Crystal  Symmetry  Theory  Remark  Result
NaSiH3  R3m  DFT-r2SCAN  -  ρ 1.24 g/cm3; E_compound − E_competing phases 67 meV per atom; E_coh 2.60 eV/atom
W2NiB2  Immm  DFT-PBE  -  enthalpy of formation -0.4 eV/atom
Eu2RhPd  Pmma  DFT-r2SCAN  the magnetic order is undecided  net magnetization 0.0 μB per atom
NaMn2O3(OH)  P21/m  r2SCAN+U+rVV10  -  ρ 4.15 g/cm3; E_compound − E_competing phases 20 meV per atom